First-principles data

We ran PBEsol on SrLaAg₂Ge₂(112̄0) (P3̄m1, trigonal) (6.8 Å film) and found that its work function is 3.71 eV.

We ran PBEsol on a neutral Zr-on-Sn antisite in a sheet of ZrTiSnS6 (36-atom cell) and found that its height between the outermost atoms is 2.907 Å, its mean outward shift of the defect site's first shell of neighbours is -0.022 Å and its largest shift of a host atom is 0.083 Å.

When Y₆AsSb₅ (C2/m, monoclinic) is calculated with r2SCAN, the density of states within about 0.4 eV of the Fermi level is 0.121 states/eV per atom.

We ran SevenNet-0 (machine-learned potential) on a silver atom occupying a calcium lattice site in ordered Sr₀.₇₅Ca₀.₂₅F₂ (I4/mmm, tetragonal) (1 in 4) and found that its substitution energy is 8.43 eV.

We ran r2SCAN on the neutral silver vacancy (4-fold site) in Sr₂Ag₃GaAl₄ (P4̄m2, tetragonal) (30-atom cell) and found that its density of states within about 0.4 eV of the Fermi level is 0.430 states/eV per atom.

When SrFeO₂Cl(010) (C2/m, monoclinic) (7.8 Å film) is calculated with HSE12s (remark: not the ground state), the calculated band gap is 3.83 eV.

When pyrite-type PtO₂(001) (12.3 Å film) is calculated with MACE-MPA-0 (machine-learned potential), the surface energy is 1.18 J/m2.

When a barium atom occupying a strontium lattice site in Sr₂Mg₅In₃ (C222, orthorhombic) (1 in 6) is calculated with PBEsol, the lattice constant a is 6.516 Å, the lattice constant b is 6.542 Å, the lattice constant c is 13.24 Å, the mean distance from the doped site to its 16 nearest neighbours is 3.809 Å and the change in volume per atom is 0.962 %.

When an iron atom occupying a chromium lattice site in Zr₃CrAl₂C₂ (P3m1, trigonal) (1 in 4) is calculated with PBEsol, the substitution energy is 0.08 eV.

We ran HSEsol on Sr₂MgSb₂(010) (Cmc2₁, orthorhombic) (8.8 Å film) and found that its calculated smallest direct gap is 1.342 eV.

When Ta6Co7 (R-3m) is calculated with PBEsol, the density of states within about 0.4 eV of the Fermi level is 1.179 states/eV per atom, the shear modulus (Hill average) is 119.7 GPa, the Young's modulus (Hill average) is 310.7 GPa, the elastic constant C11 is 438.1 GPa, the elastic constant C12 is 171.6 GPa and the elastic constant C13 is 154.3 GPa.

We ran optB88-vdW on Co₂PtCu₄ (P1, triclinic) and found that its magnetic moment is 0.47 μB/atom.

We ran evGW0@PBEsol on BiSbOS₂ (Cmc2₁, orthorhombic) and found that its median energy of the optical transitions is 4.471 eV.

When RbSe₃ (P1̄, triclinic) is calculated with PET-OMat-S (machine-learned potential), the formation energy is -0.52 eV/atom.

We ran PBEsol on CaLa₂Ir (R3̄m, rhombohedral) and found that its density of states within about 0.2 eV of the Fermi level is 1.046 states/eV per atom, its mean Fermi velocity is 2.967 10⁵ m/s, its shear modulus (Hill average) is 11.00 GPa, its Young's modulus (Hill average) is 28.49 GPa, its elastic constant C11 is 54.03 GPa and its elastic constant C12 is 20.05 GPa.

When bixbyite In₂O₃ is calculated with DD-RSH-CAM, the calculated widest gap near the Fermi level is 3.708 eV and the calculated gap between filled and empty levels is 3.708 eV. Experimentally, it has an optical gap of 3.75 eV (direct, undoped).

We ran HSE06 on a (001) film of Mg5In2Sn2 (about 12 Å thick (on the ordered crystal's own axes), with Al for the outermost In) and found that its work function is 3.75 eV.

We ran r2SCAN on the neutral indium vacancy in CaCu₂In (Pmma, orthorhombic) (32-atom cell) and found that its mean outward shift of the defect site's first shell of neighbours is 0.027 Å and its largest shift of a host atom is 0.109 Å.

We ran PBEsol on a thin (112̄0)-oriented layer of CaGe₂ (about 10 Å thick, with Mg for the outermost Ca) and found that its mean distance to the nearest neighbour is 2.615 Å, its height between the outermost atoms is 7.797 Å and its distance from a replaced site to the nearest atom of the rest of the film is 2.747 Å.

When a two-dimensional crystal of MoTe₂ (P6₃mc, hexagonal) (1 layer) is calculated with HSE06, the ionization potential is 5.22 eV. In experiments on MoTe2 (P63/mmc), the ionisation energy is 4.9 eV ((0001) face, photoemission).

When NiWO₄(001) (P2₁/c, monoclinic) (10.0 Å film) is calculated with r2SCAN, the mean distance to the nearest neighbour is 1.852 Å, the distance between the film's outermost nuclei is 9.322 Å and the shortest distance between two atoms is 1.777 Å.

We ran rMS-RPBEl on a zinc atom occupying an aluminum lattice site (next to 11 Al and 1 Ge) in Al₈Ge (I4/mmm, tetragonal) (1 in 24) and found that its density of states within about 0.4 eV of the Fermi level is 0.425 states/eV per atom.

We ran HSE06 on Ca4PdAg (P4/mmm) and found that its density of states within about 0.4 eV of the Fermi level is 0.441 states/eV per atom.

When B19 MoRh(100) (Pmma, orthorhombic) (6.6 Å film) is calculated with PET-OMat-S (machine-learned potential), the surface energy is 2.31 J/m2.